According to r2SCAN, substitutional Mn at the Al site of the Σ5 (210)[001] symmetric tilt grain boundary in CsCl-type RuAl (substituting for Al 2.1 Å from the boundary plane, one solute atom per 1.19 nm²) (remark: not checked against measurements) has an energy of the segregated solute minus that of the solute on a substitutional site in bulk RuAl of 0.01 eV.